neutral aqueous hydrolysis of Ge(OH)$_{3}$–OGe(OH)$_{3}$ (a cluster mimicking GeO$_{2}$) at the Ge–O bond, associative mechanism in pure water, 6 extra explicit H2O, alternative to the lowest-energy path found; ωB97M-V/C-PCM//B3LYP-D4 (remark: this method missed its lab check); activation free energy at 25 °C (largest rise from the reactants or any earlier minimum): 46.9 kJ/mol
hydrolytic cleavage of the silicon–germanium bond of the SiGe model compound SiH$_{2}$(OH)-GeH$_{3}$ by H$_{3}$O⁺ in aqueous acid, 3 extra explicit H2O, [etchant] = 1 M, direct route, no adduct; ωB97M-V/C-PCM//B3LYP-D4 (remark: this method missed its lab check; probably too high, as the hydronium must stay beside the bond; ωB97M-V's barriers for Ge and SiGe are far above those from measured etch rates); activation free energy at 25 °C (largest rise from the reactants or any earlier minimum): 148.0 kJ/mol; common logarithm of the transition-state theory (TST) rate per bond per second in 1 molar etchant at 25 °C: -13.1
the aqueous cleavage of the Si-Si bond of SiF3-SiH2F (a cluster model of silicon) by HF2⁻, 3 further explicit waters, etchant at 1 mol/L, an alternative to the lowest path found, associative path; ωB97M-V/C-PCM//B3LYP-D4 (remark: this method missed its lab check); activation free energy at 25 °C (largest rise from the reactants or any earlier minimum): 69.1 kJ/mol
breaking of the Zr-O bond in a cluster model of ZrO$_{2}$, Zr(OH)$_{3}$-OZr(OH)$_{3}$, on reaction with OH⁻ in the aqueous phase, microsolvated by 3 additional H2O, c(etchant) = 1 mol/L, bond hydrolysis; PBE0-D3(BJ)/SMD//B3LYP-D4 (remark: this method missed its lab check; the metal has fewer neighbors than in many solids, so may react far more easily than its film; the metal may hold too few waters; ωB97M-V's barriers on metals are below measured ones; forms with a further bridge, which can be much lower, were left out); activation free energy at 25 °C (largest rise from the reactants or any earlier minimum): 40.9 kJ/mol; common logarithm of the transition-state theory (TST) rate per bond per second in 1 molar etchant at 25 °C: 5.6
hydrolytic cleavage of the germanium–oxygen bond of the GeO model compound Ge(OH)-OGeOH by H$_{3}$O⁺ in aqueous acid, 3 additional explicit water molecules, 1 M etchant, associative pathway, not the lowest path found; PBE0-D3(BJ)/SMD//B3LYP-D4 (remark: this method missed its lab check); activation free energy at 25 °C (largest rise from the reactants or any earlier minimum): 33.3 kJ/mol
breaking of the Ge-Si bond in a cluster model of SiGe, Ge(SiH$_{3}$)(OH)F-SiH$_{3}$, on reaction with HF$_{2}$⁻ in the aqueous phase, 3 additional explicit H₂O, etchant at 1 mol L⁻¹, associative reaction path; r2SCAN-D4/SMD//B3LYP-D4 (remark: this method missed its lab check; ωB97M-V's barriers for Ge and SiGe are far above those from measured etch rates); activation free energy at 25 °C (largest rise from the reactants or any earlier minimum): 129.7 kJ/mol; common logarithm of the transition-state theory (TST) rate per bond per second in 1 molar etchant at 25 °C: -9.9
attack of H$_{3}$PO$_{4}$(aq) that breaks the Si–N bond of Si(OH)$_{3}$-NHSiH$_{3}$ (a cluster representing silicon nitride), no explicit water beyond the model, etchant concentration 1 mol·L⁻¹, associative mechanism; ωB97M-V/SMD//B3LYP-D4 (remark: this method missed its lab check; ωB97M-V's Si-N barriers are far below those from measured etch rates); activation free energy at 25 °C (largest rise from the reactants or any earlier minimum): 31.1 kJ/mol; common logarithm of the transition-state theory (TST) rate per bond per second in 1 molar etchant at 25 °C: 7.4; log_10 of the per-bond second-order Eyring rate constant (M⁻¹ s⁻¹) at 25 °C in the dilute limit: 7.4
aqueous Si-C bond breaking with water as the reactant (Si(OH)$_{3}$-CH$_{2}$Si(OH)$_{3}$ cluster for SiC or SiCO), 3 additional explicit water molecules, pure water, direct pathway without an adduct, not the lowest path found; ωB97M-V/C-PCM//B3LYP-D4 (remark: this method missed its lab check); activation free energy at 25 °C (largest rise from the reactants or any earlier minimum): 185.4 kJ/mol
breaking of the Si-Ge bond in a cluster model of SiGe, SiH(GeH$_{3}$)(OH)-GeH$_{3}$, on reaction with NH$_{2}$O⁻ in the aqueous phase, 3 additional explicit water molecules, 1 M etchant, associative pathway, not the lowest path found; PBE0-D3(BJ)/SMD//B3LYP-D4 (remark: this method missed its lab check; ωB97M-V's barriers for Ge and SiGe are far above those from measured etch rates); activation free energy at 25 °C (largest rise from the reactants or any earlier minimum): 51.9 kJ/mol
HF-mediated Al–P bond scission in the AlP model cluster Al(OH)$_{2}$(H$_{2}$O)-PH$_{2}$ in water, explicit solvation by 3 further H2O, 1 mol dm⁻³ etchant, direct mechanism involving no adduct, as an alternative to the lowest route found; LC-ωPBE-D3(BJ)/SMD//B3LYP-D4 (remark: this method missed its lab check; the metal has fewer neighbors than in many solids, so may react far more easily than its film; the metal may hold too few waters; ωB97M-V's barriers on metals are below measured ones); activation free energy at 25 °C (largest rise from the reactants or any earlier minimum): 41.3 kJ/mol
the aqueous cleavage of the Si-O bond of Si(CH3)2(OH)-OSi(OH)3 (a cluster model of a low-k organosilicate) by HF with H3PO4, 3 further explicit waters, etchant at 1 mol/L, its parts already together, associative path; r2SCAN-D4/SMD//B3LYP-D4 (remark: this method missed its lab check); activation free energy at 25 °C (largest rise from the reactants or any earlier minimum): 71.3 kJ/mol; log10 of the reaction rate per bond in 1/s from the Eyring equation at 25 °C with the preassociated etchant complex at 1 M: 0.3
aqueous-phase Si–O bond scission in the SiO$_{2}$ cluster model Si(OSiH$_{3}$)$_{2}$(OH)-OH by HO$_{2}$⁻ without O–O cleavage in the anion, 3 additional explicit water molecules, 1 M etchant, associative pathway, not the lowest path found; PBE0-D3(BJ)/SMD//B3LYP-D4 (remark: this method missed its lab check); activation free energy at 25 °C (largest rise from the reactants or any earlier minimum): 77.6 kJ/mol
the aqueous oxidation of the Si-Ge bond of Si(GeH3)2(OH)-GeH3 (a cluster model of SiGe) by H2O2 with F⁻, 3 further explicit waters, etchant at 1 mol/L, its parts already together, multistep oxidation; PBE0-D3(BJ)/SMD//B3LYP-D4 (remark: this method missed its lab check; ωB97M-V's barriers for Ge and SiGe are far above those from measured etch rates); activation free energy at 25 °C (largest rise from the reactants or any earlier minimum): 70.2 kJ/mol; log10 of the reaction rate per bond in 1/s from the Eyring equation at 25 °C with the preassociated etchant complex at 1 M: 0.5
HF-mediated Ge–Si bond scission in the SiGe model cluster Ge(SiH$_{3}$)(OH)$_{2}$-SiH$_{3}$ in water, explicit solvation by 6 further H2O, 1 mol dm⁻³ etchant, direct mechanism involving no adduct, as an alternative to the lowest route found; r2SCAN-D4/SMD//B3LYP-D4 (remark: this method missed its lab check; ωB97M-V's barriers for Ge and SiGe are far above those from measured etch rates); activation free energy at 25 °C (largest rise from the reactants or any earlier minimum): 141.7 kJ/mol
Ge(SiH$_{3}$)$_{2}$(OH)-H + H$_{2}$O$_{2}$ reaction (aqueous Ge-H oxidation, cluster model of SiGe), 3 additional explicit water molecules, 1 M etchant, single-step oxidation, alternative to the lowest pathway found; PBE0-D3(BJ)/SMD//B3LYP-D4 (remark: this method missed its lab check; ωB97M-V's barriers for Ge and SiGe are far above those from measured etch rates); activation free energy at 25 °C (largest rise from the reactants or any earlier minimum): 119.6 kJ/mol
the aqueous oxidation of the Si-H bond of SiH2(SiH3)-H (a cluster model of silicon) by peracetic acid, 3 further explicit waters, etchant at 1 mol/L, an alternative to the lowest path found, multistep oxidation; PBE0-D3(BJ)/SMD//B3LYP-D4 (remark: this method missed its lab check); activation free energy at 25 °C (largest rise from the reactants or any earlier minimum): 126.7 kJ/mol
the aqueous cleavage of the In-O bond of In(OH)2(H2O)-OIn(OH)2(H2O) (a cluster model of In2O3) by H3PO4, 3 further explicit waters, etchant at 1 mol/L, an alternative to the lowest path found, a path on which the metal first binds the new group; LC-ωPBE-D3(BJ)/SMD//B3LYP-D4 (remark: this method missed its lab check; the metal has fewer neighbors than in many solids, so may react far more easily than its film; the metal may hold too few waters; ωB97M-V's barriers on metals are below measured ones; forms with a further bridge, which can be much lower, were left out); activation free energy at 25 °C (largest rise from the reactants or any earlier minimum): 54.7 kJ/mol
hydrolytic cleavage of the germanium–selenium bond of the GeSe model compound GeH$_{2}$(OH)-SeGeH$_{3}$ by H$_{3}$O⁺ in aqueous acid, 3 additional explicit H₂O, etchant at 1 mol L⁻¹, associative reaction path; ωB97M-V/C-PCM//B3LYP-D4 (remark: this method missed its lab check; probably too high, as the hydronium must stay beside the bond); activation free energy at 25 °C (largest rise from the reactants or any earlier minimum): 128.5 kJ/mol; common logarithm of the transition-state theory (TST) rate per bond per second in 1 molar etchant at 25 °C: -9.7
the aqueous cleavage of the Si-Si bond of Si(SiH3)F2-SiH3 (a cluster model of silicon) by OH⁻, 1 further explicit water, etchant at 1 mol/L, an alternative to the lowest path found, associative path; PBE0-D3(BJ)/SMD//B3LYP-D4 (remark: this method missed its lab check; rough, as a constrained structure stands in for a saddle; with so few waters the barrier may be far off); activation free energy at 25 °C (largest rise from the reactants or any earlier minimum): 40.6 kJ/mol
aqueous Ge–Ge bond scission in the Ge model cluster Ge(GeH$_{3}$)(OH)$_{2}$–GeH$_{3}$ by HF, no extra explicit H2O, [etchant] = 1 M, direct route, no adduct; r2SCAN-D4/SMD//B3LYP-D4 (remark: this method missed its lab check; ωB97M-V's barriers for Ge and SiGe are far above those from measured etch rates); activation free energy at 25 °C (largest rise from the reactants or any earlier minimum): 160.7 kJ/mol; common logarithm of the transition-state theory (TST) rate per bond per second in 1 molar etchant at 25 °C: -15.4
N(CH$_{3}$)$_{4}$⁺-assisted Si–N cleavage by aqueous OH⁻ in the Si(CH$_{3}$)(OH)$_{2}$-NHSiH$_{3}$ model of SiCN, associative route in 1 M pre-associated etchant with 3 extra explicit solvent waters; r2SCAN-D4/SMD//B3LYP-D4 (remark: this method missed its lab check; ωB97M-V's Si-N barriers are far below those from measured etch rates); activation free energy at 25 °C (largest rise from the reactants or any earlier minimum): 63.9 kJ/mol; log10 of the reaction rate per bond in 1/s from the Eyring equation at 25 °C with the preassociated etchant complex at 1 M: 1.6
the aqueous cleavage of the Si-Si bond of SiF3-SiF3 (a cluster model of silicon) by OH⁻, 3 further explicit waters, etchant at 1 mol/L, an alternative to the lowest path found, associative path; r2SCAN-D4/SMD//B3LYP-D4 (remark: this method missed its lab check); activation free energy at 25 °C (largest rise from the reactants or any earlier minimum): 49.1 kJ/mol
breaking of the Ge-O bond in a cluster model of GeO$_{2}$, Ge(OH)$_{3}$-OGe(OH)$_{3}$, on reaction with HF$_{2}$⁻ in the aqueous phase, 4 additional explicit H₂O, etchant at 1 mol L⁻¹, associative reaction path; ωB97M-V/C-PCM//B3LYP-D4 (remark: this method missed its lab check); activation free energy at 25 °C (largest rise from the reactants or any earlier minimum): 19.3 kJ/mol; common logarithm of the transition-state theory (TST) rate per bond per second in 1 molar etchant at 25 °C: 9.4
the aqueous cleavage of the Si-Si bond of Si(SiH3)(OH)2-SiH3 (a cluster model of silicon) by F⁻, 2 further explicit waters, etchant at 1 mol/L, associative path; LC-ωPBE-D3(BJ)/SMD//B3LYP-D4 (remark: this method missed its lab check); activation free energy at 25 °C (largest rise from the reactants or any earlier minimum): 49.8 kJ/mol; common logarithm of the transition-state theory (TST) rate per bond per second in 1 molar etchant at 25 °C: 4.1
the aqueous cleavage of the Si-O bond of Si(OH)3-OSi(OH)3 (a cluster model of SiO2) by H3PO4, 1 further explicit water, etchant at 1 mol/L, an alternative to the lowest path found, associative path; ωB97M-V/C-PCM//B3LYP-D4 (remark: this method missed its lab check); activation free energy at 25 °C (largest rise from the reactants or any earlier minimum): 84.1 kJ/mol
splitting of the B–O bond of B(OH)$_{2}$-OSi(OH)$_{3}$ (a molecular model of borosilicate glass) on reaction with H$_{3}$PO$_{4}$ in water, 4 additional explicit water molecules, 1 M etchant, associative pathway, not the lowest path found; ωB97M-V/C-PCM//B3LYP-D4 (remark: this method missed its lab check); activation free energy at 25 °C (largest rise from the reactants or any earlier minimum): 61.4 kJ/mol
the aqueous cleavage of the Si-N bond of SiF2-NH in the ring SiF2NH(SiH2NH)3 (a cluster model of silicon nitride) by H3PO4, 3 further explicit waters, etchant at 1 mol/L, associative path; ωB97M-V/SMD//B3LYP-D4 (remark: this method missed its lab check; ωB97M-V's Si-N barriers are far below those from measured etch rates); activation free energy at 25 °C (largest rise from the reactants or any earlier minimum): 49.3 kJ/mol; common logarithm of the transition-state theory (TST) rate per bond per second in 1 molar etchant at 25 °C: 4.2; log_10 of the per-bond second-order Eyring rate constant (M⁻¹ s⁻¹) at 25 °C in the dilute limit: 4.2
the aqueous cleavage of the Si-Si bond of SiH(OSiH3)2-SiH3 (a cluster model of silicon's native oxide) by acid hydrolysis with H3O⁺, 3 further explicit waters, etchant at 1 mol/L, an alternative to the lowest path found, direct path with no adduct; ωB97M-V/C-PCM//B3LYP-D4 (remark: this method missed its lab check; probably too high, as the hydronium must stay beside the bond); activation free energy at 25 °C (largest rise from the reactants or any earlier minimum): 187.0 kJ/mol
nucleophilic cleavage by F⁻ of the Si–N bond in the SiF$_{3}$-NHSiH$_{3}$ cluster model of Si3N4 in aqueous media, 6 additional explicit H₂O, etchant at 1 mol L⁻¹, associative reaction path; ωB97M-V/SMD//B3LYP-D4 (remark: this method missed its lab check; another path, with a much lower barrier, may be taken instead; ωB97M-V's Si-N barriers are far below those from measured etch rates); activation free energy at 25 °C (largest rise from the reactants or any earlier minimum): 35.5 kJ/mol; common logarithm of the transition-state theory (TST) rate per bond per second in 1 molar etchant at 25 °C: 6.6
neutral aqueous hydrolysis of Si(OH)F$_{2}$–OSiH$_{3}$ (a cluster mimicking SiO$_{2}$) at the Si–O bond, no explicit water beyond the model, etchant concentration 1 mol·L⁻¹, associative mechanism; r2SCAN-D4/SMD//B3LYP-D4 (remark: this method missed its lab check); activation free energy at 25 °C (largest rise from the reactants or any earlier minimum): 112.5 kJ/mol; base-10 logarithm of the per-bond Eyring rate (s⁻¹) in neat water at 25 °C: -6.9
OH⁻/N(CH$_{3}$)$_{4}$⁺ etching of the Ge-H bond of the GeH(SiH$_{3}$)$_{2}$-H cluster (model for SiGe) in water, 1 mol dm⁻³ preassociated etchant, 3 further water molecules treated explicitly, direct adduct-free route, not the lowest-lying one located; LC-ωPBE-D3(BJ)/SMD//B3LYP-D4 (remark: this method missed its lab check; ωB97M-V's barriers for Ge and SiGe are far above those from measured etch rates); activation free energy at 25 °C (largest rise from the reactants or any earlier minimum): 125.6 kJ/mol
the aqueous cleavage of the Ga-P bond of Ga(OH)2(H2O)-PH2 (a cluster model of GaP) by H3PO4, no further explicit waters, etchant at 1 mol/L, a path on which the metal first binds the new group; ωB97M-V/C-PCM//B3LYP-D4 (remark: this method missed its lab check; the metal has fewer neighbors than in many solids, so may react far more easily than its film; the metal may hold too few waters; ωB97M-V's barriers on metals are below measured ones); activation free energy at 25 °C (largest rise from the reactants or any earlier minimum): 56.0 kJ/mol; common logarithm of the transition-state theory (TST) rate per bond per second in 1 molar etchant at 25 °C: 3.0